DFT results

r2SCAN+D3(BJ) gives Hf3Pt2S3Se7 in P3m1 an a of 3.683 Å and a lattice parameter c of 28.82 Å.

r2SCAN gives YCu4In in F-43m an a of 7.180 Å.

r2SCAN predicts that SnCdSSe in Pmmn has an a of 4.072 Å, a b of 5.786 Å, a lattice parameter c of 8.113 Å, a mass density of 5.945 g cm⁻³, an average distance from each atom to its closest neighbor of 2.801 Å and an average nearest-neighbor distance around Se (CN = 6) of 2.900 Å.

r2SCAN gives La3Ti4O12 in Amm2 an a of 7.776 Å, a b of 7.729 Å and a lattice parameter c of 7.837 Å.